Relaxed structures from a DFT study of these cases:
- a 2-atom Ru cluster on β-Si3N4(10-10) with 4.5 NH2 and 4.5 NH per nm²
- a single Ru adatom on β-Si3N4(10-10) with 4.5 NH2 and 4.5 NH per nm²
- a 3-atom Ru cluster on β-Si3N4(10-10) with 4.5 NH2 and 4.5 NH per nm²
- a 4-atom Ru cluster on β-Si3N4(10-10) with 4.5 NH2 and 4.5 NH per nm²
- a 5-atom Ru cluster on β-Si3N4(10-10) with 4.5 NH2 and 4.5 NH per nm²
- a 6-atom Ru cluster on β-Si3N4(10-10) with 4.5 NH2 and 4.5 NH per nm²

They can include metastable forms and reference structures, such as a clean host or a free molecule. Learned potentials proposed many of the starting structures, and made any amorphous part.

A slab (H30N54Ru5Si36, net moment 2 μB), relaxed in r2SCAN+rVV10 with the first 48 atoms held:
125
Lattice="11.5584 0 0 -1.5723 11.451 0 0 0 27.6" pbc="T T F"
H 10.956 0.417 2
H 8.768 2.326 2
H 6.58 4.234 2
H 4.391 6.142 2
H 2.203 8.051 2
H 0.014 9.96 2
H 4.838 0.961 3.159
H 2.649 2.87 3.159
H 0.461 4.778 3.159
H 9.831 6.686 3.159
H 7.642 8.595 3.159
H 5.454 10.504 3.159
Si 10.872 0.317 3.477
Si 8.683 2.225 3.477
Si 6.495 4.134 3.477
Si 4.306 6.042 3.477
Si 2.118 7.951 3.477
Si -0.071 9.859 3.477
N 5.232 0.477 3.956
N 9.247 0.663 3.975
N 3.044 2.386 3.956
N 7.058 2.571 3.975
N 0.855 4.294 3.956
N 4.87 4.48 3.975
N 10.225 6.203 3.956
N 2.681 6.388 3.975
N 8.037 8.111 3.956
N 0.493 8.297 3.975
N 5.848 10.02 3.956
N 9.863 10.205 3.975
N 0.355 1.511 4.179
N 9.725 3.42 4.179
N 7.536 5.328 4.179
N 5.348 7.237 4.179
N 3.159 9.145 4.179
N 0.971 11.054 4.179
Si 1.998 1.186 4.629
Si -0.19 3.095 4.629
Si 9.18 5.004 4.629
Si 6.991 6.912 4.629
Si 4.803 8.82 4.629
Si 2.614 10.729 4.629
Si 6.138 1.516 4.997
Si 3.95 3.425 4.997
Si 1.761 5.333 4.997
Si -0.427 7.242 4.997
Si 8.943 9.15 4.997
Si 6.754 11.059 4.997
N 0.681 6.303 5.94
N 10.069 8.234 5.893
N 7.853 10.128 5.927
N 7.247 0.597 5.954
N 5.071 2.515 5.965
N 2.888 4.418 5.958
N 7.119 7.066 6.35
N 2.071 1.237 6.37
N -0.077 3.178 6.374
N 9.322 5.103 6.352
N 4.914 8.944 6.366
N 2.674 10.798 6.373
Si 0.996 2.199 7.341
Si 10.406 4.166 7.314
Si 8.235 6.111 7.255
Si 6.059 8.04 7.31
Si 3.82 9.902 7.316
Si 3.166 0.317 7.354
Si 10.228 8.435 7.596
Si 8.062 10.305 7.638
Si 7.376 0.725 7.683
Si 5.182 2.625 7.699
Si 3.002 4.522 7.686
Si 0.811 6.461 7.657
N 0.306 8.055 8.027
N 9.709 10.015 7.959
N 9.008 0.39 8.131
N 6.813 2.287 8.216
N 4.628 4.204 8.245
N 7.281 5.027 8.198
N 2.439 6.101 8.15
N 9.19 7.184 8.183
N 4.121 1.416 8.288
N 1.919 3.327 8.306
N 5.12 6.991 8.329
N 4.775 10.94 8.305
N 0.106 1.228 8.445
N 9.497 3.14 8.367
N -0.197 5.207 8.386
N 2.943 8.877 8.416
N 7.006 9.078 8.359
N 0.744 10.788 8.512
Si 7.882 3.529 8.815
H 0.499 4.539 8.764
Si 5.724 5.448 8.804
Si 3.487 7.295 8.824
Si 1.281 9.21 8.848
Si 10.04 1.561 8.871
H 9.617 6.673 9.005
H 6.352 9.566 8.97
H 2.156 2.959 9.219
Si -0.926 11.104 9.169
H 4.417 11.095 9.237
H 4.016 1.324 9.289
Ru 8.464 8.298 10.146
Ru 10.545 5.701 10.537
N 3.316 7.096 10.533
N 9.715 1.472 10.568
N 7.831 3.668 10.571
N 5.902 5.577 10.553
N 1.117 8.905 10.586
N 1.123 0.406 10.864
H 9.608 0.522 10.936
H 8.519 3.003 10.933
H 2.908 6.266 10.934
H 5.362 6.364 10.886
H 1.835 8.234 10.879
H 6.953 3.372 10.987
Ru 8.308 6.006 11.013
Ru -0.814 7.965 11.036
H 0.804 1.334 11.121
H 5.634 4.789 11.13
Ru 9.724 10.171 11.104
H 10.319 1.998 11.191
H 3.842 7.632 11.208
H 1.197 9.735 11.163
H 2.013 0.237 11.318

A slab (H30N54Ru5Si36, net moment 4 μB), relaxed in r2SCAN+rVV10 with the first 48 atoms held:
125
Lattice="11.5584 0 0 -1.5723 11.451 0 0 0 27.6" pbc="T T F"
H 10.956 0.417 2
H 8.768 2.326 2
H 6.58 4.234 2
H 4.391 6.142 2
H 2.203 8.051 2
H 0.014 9.96 2
H 4.838 0.961 3.159
H 2.649 2.87 3.159
H 0.461 4.778 3.159
H 9.831 6.686 3.159
H 7.642 8.595 3.159
H 5.454 10.504 3.159
Si 10.872 0.317 3.477
Si 8.683 2.225 3.477
Si 6.495 4.134 3.477
Si 4.306 6.042 3.477
Si 2.118 7.951 3.477
Si -0.071 9.859 3.477
N 5.232 0.477 3.956
N 9.247 0.663 3.975
N 3.044 2.386 3.956
N 7.058 2.571 3.975
N 0.855 4.294 3.956
N 4.87 4.48 3.975
N 10.225 6.203 3.956
N 2.681 6.388 3.975
N 8.037 8.111 3.956
N 0.493 8.297 3.975
N 5.848 10.02 3.956
N 9.863 10.205 3.975
N 0.355 1.511 4.179
N 9.725 3.42 4.179
N 7.536 5.328 4.179
N 5.348 7.237 4.179
N 3.159 9.145 4.179
N 0.971 11.054 4.179
Si 1.998 1.186 4.629
Si -0.19 3.095 4.629
Si 9.18 5.004 4.629
Si 6.991 6.912 4.629
Si 4.803 8.82 4.629
Si 2.614 10.729 4.629
Si 6.138 1.516 4.997
Si 3.95 3.425 4.997
Si 1.761 5.333 4.997
Si -0.427 7.242 4.997
Si 8.943 9.15 4.997
Si 6.754 11.059 4.997
N 7.241 0.594 5.94
N 0.687 6.312 5.934
N 10.055 8.216 5.919
N 7.855 10.139 5.921
N 5.069 2.523 5.955
N 2.887 4.424 5.96
N 2.102 1.252 6.367
N -0.073 3.151 6.37
N 9.32 5.105 6.362
N 7.124 7.027 6.371
N 4.899 8.911 6.36
N 2.714 10.804 6.366
Si 3.201 0.324 7.339
Si 10.423 4.147 7.302
Si 8.242 6.093 7.298
Si 6.028 8.018 7.299
Si 3.833 9.899 7.325
Si 1.029 2.205 7.352
Si 0.838 6.451 7.642
Si 10.235 8.443 7.62
Si 8.054 10.328 7.633
Si 7.37 0.718 7.661
Si 5.18 2.635 7.687
Si 3.008 4.526 7.696
N 9.696 10.02 7.96
N 9.012 0.432 8.099
N 0.297 8.024 8.075
N 6.815 2.288 8.157
N 4.651 4.22 8.232
N 2.447 6.107 8.166
N 4.139 1.419 8.297
N 1.95 3.32 8.307
N 7.338 5.046 8.331
N -0.237 5.254 8.292
N 9.282 7.103 8.322
N 7.021 9.059 8.289
N 4.789 10.94 8.296
N 9.511 3.148 8.38
N 5.131 6.978 8.357
N 2.948 8.87 8.417
N 0.773 10.761 8.439
N 0.144 1.205 8.456
H 10.011 6.397 8.587
H 7.721 8.414 8.75
Si 10.085 1.56 8.834
Si 7.873 3.475 8.818
Si 1.289 9.199 8.844
Si 5.741 5.443 8.86
Si 3.5 7.297 8.852
H 4.437 1.016 9.175
H 2.235 2.914 9.19
H 0.078 4.841 9.161
H 5.052 10.574 9.211
Si -0.871 11.062 9.161
Ru 9.071 7.771 10.373
N 7.717 3.28 10.53
Ru 7.054 9.152 10.533
N 9.964 1.489 10.608
N 5.821 5.55 10.632
N 3.426 7.036 10.56
N 0.956 8.955 10.562
N 1.429 0.211 10.781
H 2.437 0.304 10.833
H 0.858 7.985 10.834
H 9.13 2.002 10.917
H 6.98 2.718 10.927
H 4.897 5.879 10.943
H 10.76 1.963 11.03
H 2.574 6.688 10.97
Ru -1.259 9.622 11.015
H 6.014 4.65 11.057
H 8.047 4.005 11.156
H 3.864 7.733 11.155
H 1.575 9.411 11.224
Ru 8.303 10.859 11.153
H 0.993 0.888 11.39
Ru 7.224 7.071 11.608

A slab (H30N54Ru5Si36, net moment 4 μB), relaxed in PBEsol with the first 48 atoms held:
125
Lattice="11.5584 0 0 -1.5723 11.451 0 0 0 27.6" pbc="T T F"
H 10.956 0.417 2
H 8.768 2.326 2
H 6.58 4.234 2
H 4.391 6.142 2
H 2.203 8.051 2
H 0.014 9.96 2
H 4.838 0.961 3.159
H 2.649 2.87 3.159
H 0.461 4.778 3.159
H 9.831 6.686 3.159
H 7.642 8.595 3.159
H 5.454 10.504 3.159
Si 10.872 0.317 3.477
Si 8.683 2.225 3.477
Si 6.495 4.134 3.477
Si 4.306 6.042 3.477
Si 2.118 7.951 3.477
Si -0.071 9.859 3.477
N 5.232 0.477 3.956
N 9.247 0.663 3.975
N 3.044 2.386 3.956
N 7.058 2.571 3.975
N 0.855 4.294 3.956
N 4.87 4.48 3.975
N 10.225 6.203 3.956
N 2.681 6.388 3.975
N 8.037 8.111 3.956
N 0.493 8.297 3.975
N 5.848 10.02 3.956
N 9.863 10.205 3.975
N 0.355 1.511 4.179
N 9.725 3.42 4.179
N 7.536 5.328 4.179
N 5.348 7.237 4.179
N 3.159 9.145 4.179
N 0.971 11.054 4.179
Si 1.998 1.186 4.629
Si -0.19 3.095 4.629
Si 9.18 5.004 4.629
Si 6.991 6.912 4.629
Si 4.803 8.82 4.629
Si 2.614 10.729 4.629
Si 6.138 1.516 4.997
Si 3.95 3.425 4.997
Si 1.761 5.333 4.997
Si -0.427 7.242 4.997
Si 8.943 9.15 4.997
Si 6.754 11.059 4.997
N 7.242 0.596 5.946
N 0.692 6.315 5.939
N 10.053 8.214 5.928
N 7.854 10.137 5.93
N 5.075 2.529 5.962
N 2.893 4.432 5.968
N 2.11 1.253 6.374
N -0.062 3.15 6.376
N 9.331 5.104 6.366
N 7.135 7.03 6.375
N 4.903 8.914 6.365
N 2.719 10.806 6.373
Si 10.435 4.147 7.312
Si 8.259 6.097 7.306
Si 6.041 8.026 7.305
Si 3.84 9.904 7.338
Si 3.209 0.328 7.356
Si 1.041 2.209 7.366
Si 0.852 6.458 7.65
Si 10.243 8.446 7.638
Si 8.062 10.335 7.649
Si 7.374 0.722 7.671
Si 5.186 2.641 7.7
Si 3.019 4.535 7.711
N 9.714 10.036 7.957
N 9.02 0.443 8.105
N 0.311 8.032 8.074
N 6.822 2.293 8.178
N 2.458 6.116 8.199
N 4.149 1.421 8.328
N 1.962 3.324 8.331
N 4.663 4.227 8.253
N 7.355 5.047 8.345
N -0.227 5.261 8.314
N 9.312 7.086 8.343
N 7.04 9.056 8.313
N 4.797 10.942 8.326
N 9.531 3.149 8.406
N 5.145 6.983 8.365
N 2.955 8.88 8.441
N 0.167 1.21 8.489
N 0.783 10.77 8.473
H 10.07 6.36 8.574
Si 7.89 3.476 8.842
H 7.777 8.398 8.76
Si 10.1 1.552 8.87
Si 5.761 5.452 8.877
Si 3.52 7.309 8.882
Si 1.292 9.2 8.872
H 4.547 0.941 9.139
H 0.146 4.804 9.149
H 2.305 2.873 9.184
H 5.133 10.521 9.21
Si -0.876 11.053 9.182
Ru 9.069 7.745 10.353
Ru 7.082 9.15 10.507
N 9.951 1.482 10.646
N 7.749 3.282 10.566
N 3.533 7.077 10.606
N 0.947 8.896 10.586
N 5.846 5.577 10.658
N 1.408 0.133 10.833
H 0.749 7.915 10.809
H 2.426 0.233 10.874
H 9.099 2.019 10.931
H 4.891 5.901 10.949
H 6.986 2.737 10.964
Ru -1.247 9.575 11.002
H 10.751 1.961 11.078
H 6.052 4.666 11.083
H 2.647 6.939 11.089
H 4.112 7.771 11.104
Ru 8.335 10.856 11.109
H 8.071 4.039 11.178
H 1.574 9.291 11.292
H 0.965 0.798 11.466
Ru 7.197 7.079 11.574

A slab (H30N54Ru5Si36, net moment 4 μB), relaxed in rev-vdW-DF2 with the first 48 atoms held:
125
Lattice="11.5584 0 0 -1.5723 11.451 0 0 0 27.6" pbc="T T F"
H 10.956 0.417 2
H 8.768 2.326 2
H 6.58 4.234 2
H 4.391 6.142 2
H 2.203 8.051 2
H 0.014 9.96 2
H 4.838 0.961 3.159
H 2.649 2.87 3.159
H 0.461 4.778 3.159
H 9.831 6.686 3.159
H 7.642 8.595 3.159
H 5.454 10.504 3.159
Si 10.872 0.317 3.477
Si 8.683 2.225 3.477
Si 6.495 4.134 3.477
Si 4.306 6.042 3.477
Si 2.118 7.951 3.477
Si -0.071 9.859 3.477
N 5.232 0.477 3.956
N 9.247 0.663 3.975
N 3.044 2.386 3.956
N 7.058 2.571 3.975
N 0.855 4.294 3.956
N 4.87 4.48 3.975
N 10.225 6.203 3.956
N 2.681 6.388 3.975
N 8.037 8.111 3.956
N 0.493 8.297 3.975
N 5.848 10.02 3.956
N 9.863 10.205 3.975
N 0.355 1.511 4.179
N 9.725 3.42 4.179
N 7.536 5.328 4.179
N 5.348 7.237 4.179
N 3.159 9.145 4.179
N 0.971 11.054 4.179
Si 1.998 1.186 4.629
Si -0.19 3.095 4.629
Si 9.18 5.004 4.629
Si 6.991 6.912 4.629
Si 4.803 8.82 4.629
Si 2.614 10.729 4.629
Si 6.138 1.516 4.997
Si 3.95 3.425 4.997
Si 1.761 5.333 4.997
Si -0.427 7.242 4.997
Si 8.943 9.15 4.997
Si 6.754 11.059 4.997
N 0.687 6.313 5.944
N 10.056 8.218 5.931
N 7.856 10.14 5.932
N 7.243 0.596 5.951
N 5.072 2.525 5.965
N 2.889 4.425 5.97
N 2.102 1.252 6.377
N -0.073 3.15 6.38
N 9.32 5.106 6.372
N 7.125 7.029 6.38
N 4.899 8.913 6.369
N 2.715 10.806 6.375
Si 10.431 4.154 7.322
Si 8.251 6.104 7.318
Si 6.037 8.031 7.32
Si 3.84 9.908 7.345
Si 3.21 0.334 7.357
Si 1.035 2.212 7.372
Si 10.245 8.458 7.642
Si 7.381 0.729 7.68
Si 5.192 2.649 7.705
Si 3.019 4.537 7.714
Si 0.85 6.464 7.659
Si 8.065 10.338 7.653
N 9.713 10.043 7.984
N 9.028 0.448 8.122
N 0.313 8.043 8.094
N 6.831 2.305 8.177
N 2.462 6.122 8.185
N 4.149 1.432 8.32
N 1.956 3.332 8.334
N 4.666 4.236 8.258
N -0.229 5.267 8.32
N 7.032 9.069 8.323
N 4.801 10.949 8.324
N 9.53 3.167 8.434
N 7.355 5.065 8.38
N 5.144 6.996 8.4
N 9.295 7.113 8.353
N 0.162 1.222 8.507
N 2.963 8.889 8.465
N 0.791 10.781 8.485
H 10.033 6.397 8.615
H 7.733 8.419 8.799
Si 10.097 1.57 8.883
Si 7.884 3.489 8.866
Si 5.754 5.46 8.908
Si 3.51 7.311 8.897
Si 1.3 9.213 8.894
H 4.415 1.046 9.226
H 2.227 2.931 9.234
H 0.087 4.849 9.197
Si -0.848 11.081 9.206
H 5.061 10.579 9.251
Ru 9.071 7.78 10.409
N 7.71 3.274 10.585
N 3.411 7.028 10.612
N 0.945 8.958 10.617
Ru 7.035 9.163 10.609
N 9.952 1.482 10.668
N 5.819 5.567 10.695
N 1.444 0.23 10.849
H 2.463 0.288 10.93
H 0.824 7.979 10.883
H 9.102 2.002 10.961
H 6.958 2.706 10.968
H 4.878 5.893 10.994
H 2.546 6.659 11
H 10.744 1.964 11.11
H 6.008 4.657 11.124
Ru -1.271 9.647 11.056
H 8.04 3.996 11.229
H 3.823 7.738 11.226
H 1.568 9.404 11.296
Ru 8.281 10.873 11.259
H 1.014 0.918 11.464
Ru 7.197 7.084 11.649

A slab (H30N54Ru6Si36, net moment 4 μB), relaxed in r2SCAN+rVV10 with the first 48 atoms held:
126
Lattice="11.5584 0 0 -1.5723 11.451 0 0 0 27.6" pbc="T T F"
H 10.956 0.417 2
H 8.768 2.326 2
H 6.58 4.234 2
H 4.391 6.142 2
H 2.203 8.051 2
H 0.014 9.96 2
H 4.838 0.961 3.159
H 2.649 2.87 3.159
H 0.461 4.778 3.159
H 9.831 6.686 3.159
H 7.642 8.595 3.159
H 5.454 10.504 3.159
Si 10.872 0.317 3.477
Si 8.683 2.225 3.477
Si 6.495 4.134 3.477
Si 4.306 6.042 3.477
Si 2.118 7.951 3.477
Si -0.071 9.859 3.477
N 5.232 0.477 3.956
N 9.247 0.663 3.975
N 3.044 2.386 3.956
N 7.058 2.571 3.975
N 0.855 4.294 3.956
N 4.87 4.48 3.975
N 10.225 6.203 3.956
N 2.681 6.388 3.975
N 8.037 8.111 3.956
N 0.493 8.297 3.975
N 5.848 10.02 3.956
N 9.863 10.205 3.975
N 0.355 1.511 4.179
N 9.725 3.42 4.179
N 7.536 5.328 4.179
N 5.348 7.237 4.179
N 3.159 9.145 4.179
N 0.971 11.054 4.179
Si 1.998 1.186 4.629
Si -0.19 3.095 4.629
Si 9.18 5.004 4.629
Si 6.991 6.912 4.629
Si 4.803 8.82 4.629
Si 2.614 10.729 4.629
Si 6.138 1.516 4.997
Si 3.95 3.425 4.997
Si 1.761 5.333 4.997
Si -0.427 7.242 4.997
Si 8.943 9.15 4.997
Si 6.754 11.059 4.997
N 2.872 4.405 5.941
N 0.689 6.317 5.933
N 10.068 8.23 5.902
N 7.847 10.122 5.928
N 7.252 0.607 5.962
N 5.076 2.509 5.959
N 2.075 1.25 6.366
N -0.091 3.167 6.37
N 9.302 5.102 6.36
N 7.121 7.063 6.36
N 4.914 8.934 6.371
N 2.684 10.803 6.372
Si 3.178 0.334 7.345
Si 0.995 2.196 7.338
Si 10.394 4.156 7.3
Si 8.23 6.118 7.28
Si 6.06 8.039 7.328
Si 3.834 9.914 7.318
Si 0.839 6.491 7.644
Si 10.248 8.457 7.605
Si 8.062 10.305 7.638
Si 7.385 0.746 7.696
Si 5.197 2.627 7.691
Si 3.003 4.527 7.656
N 9.717 10.037 7.933
N 0.332 8.081 8.045
N 9.016 0.397 8.132
N 2.471 6.12 8.107
N 4.624 4.203 8.155
N 9.241 7.164 8.215
N 4.135 1.425 8.281
N 6.832 2.322 8.26
N 1.916 3.342 8.286
N 7.286 5.077 8.283
N -0.141 5.184 8.325
N 4.782 10.959 8.302
N 9.502 3.159 8.393
N 5.134 6.994 8.376
N 2.954 8.891 8.425
N 7.041 9.054 8.351
N 0.105 1.24 8.453
N 0.741 10.811 8.481
H 0.598 4.484 8.582
Si 5.677 5.412 8.801
Si 3.49 7.312 8.824
Si 10.04 1.569 8.877
Si 7.902 3.577 8.887
H 9.757 6.608 8.931
Si 1.305 9.255 8.868
H 6.493 9.435 9.118
Si -0.914 11.106 9.16
H 4.01 1.344 9.28
H 2.046 3.075 9.256
H 4.463 11.065 9.254
Ru 8.658 8.123 10.166
Ru -0.599 5.595 10.403
N 5.439 5.23 10.507
N 9.695 1.445 10.568
N 7.978 3.828 10.645
N 3.307 7.091 10.58
N 1.265 9.214 10.638
H 3.917 6.283 10.793
N 1.092 0.427 10.862
H 9.528 0.5 10.914
H 5.105 4.353 10.877
H 8.568 3.093 11.038
H 1.093 10.122 11.047
H 0.716 1.348 11.066
H 7.08 3.756 11.107
H 3.759 7.852 11.089
Ru -0.528 8.009 11.069
H 2.042 8.782 11.115
Ru 9.792 10.079 11.077
H 10.293 1.938 11.221
H 6.056 5.717 11.15
Ru 8.892 5.999 11.195
H 1.978 0.357 11.349
Ru 1.285 6.298 11.41

A slab (H30N54Ru6Si36, net moment 2 μB), relaxed in r2SCAN+rVV10 with the first 48 atoms held:
126
Lattice="11.5584 0 0 -1.5723 11.451 0 0 0 27.6" pbc="T T F"
H 10.956 0.417 2
H 8.768 2.326 2
H 6.58 4.234 2
H 4.391 6.142 2
H 2.203 8.051 2
H 0.014 9.96 2
H 4.838 0.961 3.159
H 2.649 2.87 3.159
H 0.461 4.778 3.159
H 9.831 6.686 3.159
H 7.642 8.595 3.159
H 5.454 10.504 3.159
Si 10.872 0.317 3.477
Si 8.683 2.225 3.477
Si 6.495 4.134 3.477
Si 4.306 6.042 3.477
Si 2.118 7.951 3.477
Si -0.071 9.859 3.477
N 5.232 0.477 3.956
N 9.247 0.663 3.975
N 3.044 2.386 3.956
N 7.058 2.571 3.975
N 0.855 4.294 3.956
N 4.87 4.48 3.975
N 10.225 6.203 3.956
N 2.681 6.388 3.975
N 8.037 8.111 3.956
N 0.493 8.297 3.975
N 5.848 10.02 3.956
N 9.863 10.205 3.975
N 0.355 1.511 4.179
N 9.725 3.42 4.179
N 7.536 5.328 4.179
N 5.348 7.237 4.179
N 3.159 9.145 4.179
N 0.971 11.054 4.179
Si 1.998 1.186 4.629
Si -0.19 3.095 4.629
Si 9.18 5.004 4.629
Si 6.991 6.912 4.629
Si 4.803 8.82 4.629
Si 2.614 10.729 4.629
Si 6.138 1.516 4.997
Si 3.95 3.425 4.997
Si 1.761 5.333 4.997
Si -0.427 7.242 4.997
Si 8.943 9.15 4.997
Si 6.754 11.059 4.997
N 7.241 0.59 5.945
N 10.076 8.241 5.914
N 7.864 10.143 5.939
N 5.068 2.522 5.952
N 2.886 4.421 5.956
N 0.675 6.309 5.958
N 9.305 5.066 6.348
N 2.111 1.267 6.362
N -0.067 3.186 6.377
N 7.063 6.987 6.35
N 4.905 8.907 6.363
N 2.725 10.805 6.364
Si 8.21 6.048 7.243
Si 3.201 0.324 7.327
Si 1.02 2.208 7.335
Si 10.397 4.152 7.322
Si 6.014 7.996 7.306
Si 3.826 9.879 7.32
Si 10.215 8.42 7.633
Si 7.361 0.7 7.668
Si 5.174 2.627 7.682
Si 3 4.523 7.687
Si 0.787 6.445 7.687
Si 8.063 10.305 7.666
N 9.703 9.996 8.045
N 8.988 0.391 8.146
N 9.13 7.17 8.124
N 6.798 2.266 8.159
N 4.636 4.208 8.225
N 2.417 6.087 8.16
N 0.267 8.015 8.151
N 4.131 1.414 8.3
N 1.931 3.322 8.315
N 7.32 5.017 8.305
N 7.085 8.976 8.321
N 4.788 10.909 8.305
N 0.122 1.202 8.402
N 9.488 3.113 8.361
N -0.257 5.215 8.422
N 5.114 6.964 8.372
H 7.873 8.262 8.353
N 2.941 8.844 8.398
N 0.768 10.754 8.398
Si 10.077 1.541 8.826
Si 7.861 3.454 8.824
Si 3.474 7.267 8.848
H 0.414 4.566 8.864
Si 5.733 5.422 8.851
Si 1.294 9.212 8.851
H 4.498 0.965 9.13
H 9.136 6.946 9.142
H 2.252 2.887 9.173
H 5.06 10.543 9.212
Si -0.857 11.098 9.169
N 7.711 3.214 10.526
Ru 10.278 5.84 10.51
N 3.372 6.974 10.547
Ru 7.482 8.88 10.47
H 2.566 0.616 10.569
N 9.972 1.445 10.599
N 5.867 5.507 10.616
N 1.194 9.111 10.623
N 1.567 0.475 10.662
H 9.102 1.888 10.918
H 6.936 2.701 10.916
H 2.545 6.524 10.914
H 10.723 1.974 11.038
H 6.009 4.596 11.037
H 4.992 5.899 10.973
Ru 9.683 7.923 11.014
H 1.109 8.156 10.964
Ru 8.535 10.799 11.035
H 1.991 9.537 11.092
H 1.164 1.242 11.183
H 8.113 3.908 11.156
H 3.745 7.648 11.203
Ru -0.779 9.916 11.259
Ru 7.614 6.76 11.544

A slab (H30N54Ru6Si36), relaxed in rev-vdW-DF2 with the first 48 atoms held:
126
Lattice="11.5584 0 0 -1.5723 11.451 0 0 0 27.6" pbc="T T F"
H 10.956 0.417 2
H 8.768 2.326 2
H 6.58 4.234 2
H 4.391 6.142 2
H 2.203 8.051 2
H 0.014 9.96 2
H 4.838 0.961 3.159
H 2.649 2.87 3.159
H 0.461 4.778 3.159
H 9.831 6.686 3.159
H 7.642 8.595 3.159
H 5.454 10.504 3.159
Si 10.872 0.317 3.477
Si 8.683 2.225 3.477
Si 6.495 4.134 3.477
Si 4.306 6.042 3.477
Si 2.118 7.951 3.477
Si -0.071 9.859 3.477
N 5.232 0.477 3.956
N 9.247 0.663 3.975
N 3.044 2.386 3.956
N 7.058 2.571 3.975
N 0.855 4.294 3.956
N 4.87 4.48 3.975
N 10.225 6.203 3.956
N 2.681 6.388 3.975
N 8.037 8.111 3.956
N 0.493 8.297 3.975
N 5.848 10.02 3.956
N 9.863 10.205 3.975
N 0.355 1.511 4.179
N 9.725 3.42 4.179
N 7.536 5.328 4.179
N 5.348 7.237 4.179
N 3.159 9.145 4.179
N 0.971 11.054 4.179
Si 1.998 1.186 4.629
Si -0.19 3.095 4.629
Si 9.18 5.004 4.629
Si 6.991 6.912 4.629
Si 4.803 8.82 4.629
Si 2.614 10.729 4.629
Si 6.138 1.516 4.997
Si 3.95 3.425 4.997
Si 1.761 5.333 4.997
Si -0.427 7.242 4.997
Si 8.943 9.15 4.997
Si 6.754 11.059 4.997
N 10.081 8.246 5.924
N 7.868 10.146 5.948
N 7.24 0.589 5.956
N 5.068 2.522 5.962
N 2.886 4.421 5.967
N 0.673 6.309 5.973
N 2.107 1.267 6.372
N -0.072 3.183 6.389
N 9.305 5.065 6.359
N 7.062 6.985 6.36
N 4.906 8.909 6.371
N 2.719 10.806 6.375
Si 3.197 0.327 7.35
Si 10.4 4.156 7.348
Si 8.216 6.054 7.264
Si 6.019 8.002 7.328
Si 3.83 9.885 7.337
Si 1.02 2.212 7.358
Si 7.369 0.706 7.686
Si 5.179 2.635 7.699
Si 3.006 4.529 7.706
Si 0.785 6.45 7.713
Si 10.229 8.434 7.651
Si 8.075 10.318 7.679
N 9.133 7.191 8.148
N 9.718 10.012 8.071
N 9.001 0.404 8.169
N 6.807 2.275 8.176
N 2.42 6.094 8.185
N 0.277 8.027 8.191
N 4.132 1.421 8.327
N 1.931 3.331 8.344
N 4.644 4.218 8.252
N 7.328 5.025 8.343
H 7.907 8.247 8.332
N 7.107 8.978 8.341
N 4.796 10.912 8.333
N 9.499 3.127 8.423
N 5.119 6.975 8.411
N 2.951 8.856 8.432
N 0.138 1.22 8.463
N -0.263 5.222 8.462
N 0.767 10.776 8.453
Si 10.085 1.545 8.889
Si 7.862 3.46 8.87
H 0.409 4.567 8.914
Si 5.741 5.432 8.9
Si 3.477 7.275 8.884
Si 1.304 9.231 8.895
H 4.494 0.973 9.17
H 2.263 2.886 9.204
H 9.154 6.967 9.18
H 5.064 10.543 9.25
Si -0.876 11.103 9.236
Ru 10.069 5.739 10.529
Ru 7.651 8.875 10.455
H 2.565 0.646 10.626
N 7.668 3.184 10.575
N 3.352 6.967 10.594
N 9.958 1.443 10.673
N 5.847 5.494 10.684
N 1.261 9.167 10.684
N 1.568 0.455 10.765
H 6.876 2.648 10.924
H 2.543 6.457 10.947
H 9.058 1.859 10.978
H 4.957 5.894 11.028
H 10.688 2.013 11.122
H 5.963 4.567 11.1
H 1.33 8.218 11.058
H 2.032 9.708 11.096
Ru 8.613 10.804 11.095
H 8.023 3.889 11.235
Ru 9.789 7.828 11.212
H 1.145 1.23 11.278
H 3.703 7.643 11.273
Ru -0.727 9.867 11.341
Ru 7.575 6.802 11.409
